First-principles data

## Li2BaSnO4 (I-42m)
HSE06 results
lowest optical phonon at the zone centre (negative if imaginary): 131.5 cm⁻¹